{"formula": "LuB3O6", "sg": "#5", "xc": "PBE", "V/N [A^3/atom]": 12.6}